At the r²SCAN+rVV10 shifted to the HSE06 gap level, LiAgCuBr4 (space group Imma, No. 74) shows a long-wavelength limit of the optical refractive index n∞ of 2.40, an ε∞ of 5.77, a n(589 nm) of 1.65, a birefringence Δn at long wavelengths of 0.071, a 589 nm birefringence of 1.209 and a direct absorption onset at α = 1 μm⁻¹ of 1.62 eV. At the r²SCAN shifted to the HSE06 gap level, SrGdO(BO3) (space group Pnma, No. 62) shows a long-wavelength limit of the optical refractive index n∞ of 1.77, an ε∞ of 3.12, a n(589 nm) of 1.79, a birefringence Δn at long wavelengths of 0.022, a 589 nm birefringence of 0.022 and a Vd of 54. At the r²SCAN+rVV10 shifted to the HSE06 gap level, C16H11N3 (space group P-1, No. 2) shows a long-wavelength limit of the optical refractive index n∞ of 1.86, an ε∞ of 3.45, a n(589 nm) of 1.93, a birefringence Δn at long wavelengths of 0.419, a 589 nm birefringence of 0.499 and a Vd of 15. At the r²SCAN shifted to the HSE06 gap level, Au3SnP7 (space group P21/m, No. 11) shows a long-wavelength limit of the optical refractive index n∞ of 4.18, an ε∞ of 17.5, a n(589 nm) of 4.89, a birefringence Δn at long wavelengths of 0.276, a 589 nm birefringence of 0.844 and a direct absorption onset at α = 1 μm⁻¹ of 1.06 eV. According to r²SCAN+U shifted to the HSE06 gap, YbMnF5 (space group C2/c, No. 15) has a long-wavelength limit of the optical refractive index n∞ of 1.88, an ε∞ of 3.52, a n(589 nm) of 2.64, a birefringence Δn at long wavelengths of 0.921, a 589 nm birefringence of 2.300 and a direct absorption onset at α = 1 μm⁻¹ of 2.32 eV. At the r²SCAN shifted to the HSE06 gap with spin–orbit coupling level, Fr3Bi2Cl9 (space group P-3m1, No. 164) shows a long-wavelength limit of the optical refractive index n∞ of 1.96, an ε∞ of 3.86, a n(589 nm) of 2.07, a birefringence Δn at long wavelengths of 0.001, a 589 nm birefringence of 0.001 and a Vd of 9.1. At the r²SCAN shifted to the HSE06 gap level, Tl6TeO6 (space group R-3, No. 148) shows a long-wavelength limit of the optical refractive index n∞ of 2.57, an ε∞ of 6.60, a n(589 nm) of 2.84, a birefringence Δn at long wavelengths of 0.045, a 589 nm birefringence of 0.080 and a direct absorption onset at α = 1 μm⁻¹ of 2.66 eV. At the r²SCAN+U shifted to the HSE06 gap level, Sr3CoSb2O9 (space group C2/m, No. 12) shows a long-wavelength limit of the optical refractive index n∞ of 1.97, an ε∞ of 3.88, a n(589 nm) of 2.02, a birefringence Δn at long wavelengths of 0.021, a 589 nm birefringence of 0.024 and a direct absorption onset at α = 1 μm⁻¹ of 3.36 eV. At the r²SCAN+U+rVV10 shifted to the HSE06 gap level, Tl2NiI2Cl2 (space group Fmmm, No. 69) shows a long-wavelength limit of the optical refractive index n∞ of 2.21, an ε∞ of 4.87, a n(589 nm) of 2.43, a birefringence Δn at long wavelengths of 0.155, a 589 nm birefringence of 0.428 and a direct absorption onset at α = 1 μm⁻¹ of 2.16 eV. According to r²SCAN+U shifted to the HSE06 gap, BaNi2F6 (space group P-31m, No. 162) has a long-wavelength limit of the optical refractive index n∞ of 1.49, an ε∞ of 2.23, a n(589 nm) of 1.50, a birefringence Δn at long wavelengths of 0.001, a 589 nm birefringence of 0.001 and a Vd of 78. At the r²SCAN+rVV10 shifted to the HSE06 gap level, Rb4KTl3Br8 (space group R-3m) shows a long-wavelength limit of the optical refractive index n∞ of 1.80, an ε∞ of 3.26, a n(589 nm) of 1.85, a birefringence Δn at long wavelengths of 0.008, a 589 nm birefringence of 0.009 and a Vd of 23. According to r²SCAN shifted to the HSE06 gap, Na3Ca3AlP4 (space group P63mc, No. 186) has a long-wavelength limit of the optical refractive index n∞ of 2.56, an ε∞ of 6.55, a n(589 nm) of 2.87, a birefringence Δn at long wavelengths of 0.016, a 589 nm birefringence of 0.048 and a direct absorption onset at α = 1 μm⁻¹ of 2.24 eV. At the r²SCAN shifted to the HSE06 gap level, Sr7HfN6 (space group Pbcn) shows a long-wavelength limit of the optical refractive index n∞ of 2.36, an ε∞ of 5.58, a n(589 nm) of 2.58, a birefringence Δn at long wavelengths of 0.018, a 589 nm birefringence of 0.050 and a direct absorption onset at α = 1 μm⁻¹ of 2.41 eV. According to r²SCAN shifted to the HSE06 gap, alpha-B2O3 (space group P3121) has a long-wavelength limit of the optical refractive index n∞ of 1.62, an ε∞ of 2.62, a n(589 nm) of 1.63, a birefringence Δn at long wavelengths of 0.025, a 589 nm birefringence of 0.026 and a Vd of 78. Experimentally, it has a refractive index of 1.648 (hexagonal, at 589 nm, only one index listed) and a size of the birefringence of 0.033 (hexagonal). According to r²SCAN shifted to the HSE06 gap, Rb2In2B2P4O16(OH)2 (space group P-1, No. 2) has a long-wavelength limit of the optical refractive index n∞ of 1.60, an ε∞ of 2.55, a n(589 nm) of 1.61, a birefringence Δn at long wavelengths of 0.017, a 589 nm birefringence of 0.018 and a Vd of 79. At the r²SCAN+rVV10 shifted to the HSE06 gap level, Rb2LiPS4 (space group Fddd, No. 70) shows a long-wavelength limit of the optical refractive index n∞ of 1.91, an ε∞ of 3.65, a n(589 nm) of 1.96, a birefringence Δn at long wavelengths of 0.025, a 589 nm birefringence of 0.027 and a Vd of 25. According to r²SCAN+rVV10 shifted to the HSE06 gap, HgGa2Te2S2 (space group C2, No. 5) has a long-wavelength limit of the optical refractive index n∞ of 2.81, an ε∞ of 7.91, a n(589 nm) of 3.24, a birefringence Δn at long wavelengths of 0.215, a 589 nm birefringence of 0.341 and a direct absorption onset at α = 1 μm⁻¹ of 1.88 eV. At the r²SCAN+rVV10 shifted to the HSE06 gap level, Ca3BN2I3 (space group R32) shows a long-wavelength limit of the optical refractive index n∞ of 1.94, an ε∞ of 3.78, a n(589 nm) of 2.00, a birefringence Δn at long wavelengths of 0.075, a 589 nm birefringence of 0.084 and a Vd of 25. At the r²SCAN shifted to the HSE06 gap level, Li6MoN4 (space group P42/nmc, No. 137) shows a long-wavelength limit of the optical refractive index n∞ of 2.27, an ε∞ of 5.13, a n(589 nm) of 2.36, a birefringence Δn at long wavelengths of 0.171, a 589 nm birefringence of 0.196 and a Vd of 17. According to r²SCAN+rVV10 shifted to the HSE06 gap, Cs2Ni3Te4 (space group Fmmm, No. 69) has a long-wavelength limit of the optical refractive index n∞ of 2.78, an ε∞ of 7.75, a n(589 nm) of 3.68, a birefringence Δn at long wavelengths of 0.156, a 589 nm birefringence of 0.394 and a direct absorption onset at α = 1 μm⁻¹ of 2.02 eV. According to r²SCAN+U shifted to the HSE06 gap, BiNiO(AsO4) (space group P-1, No. 2) has a long-wavelength limit of the optical refractive index n∞ of 2.05, an ε∞ of 4.19, a n(589 nm) of 2.10, a birefringence Δn at long wavelengths of 0.064, a 589 nm birefringence of 0.070 and a Vd of 27. According to r²SCAN shifted to the HSE06 gap, dibarium germanate (space group P21/c, No. 14) has a long-wavelength limit of the optical refractive index n∞ of 1.83, an ε∞ of 3.34, a n(589 nm) of 1.85, a birefringence Δn at long wavelengths of 0.036, a 589 nm birefringence of 0.038 and a Vd of 46. When Ba2GeO4 (orthorhombic, Pnma) is measured, the refractive index is 1.83 (at 589 nm, least principal value). At the r²SCAN+rVV10 shifted to the HSE06 gap level, C6H8Ag5N3O11S2 (space group C2/m) shows a long-wavelength limit of the optical refractive index n∞ of 1.91, an ε∞ of 3.64, a n(589 nm) of 1.97, a birefringence Δn at long wavelengths of 0.108, a 589 nm birefringence of 0.132 and a Vd of 19. According to r²SCAN shifted to the HSE06 gap, Sr2IrNbO6 (space group P21/m, No. 11) has a long-wavelength limit of the optical refractive index n∞ of 2.50, an ε∞ of 6.23, a n(589 nm) of 2.75, a birefringence Δn at long wavelengths of 0.198, a 589 nm birefringence of 0.288 and a direct absorption onset at α = 1 μm⁻¹ of 2.61 eV.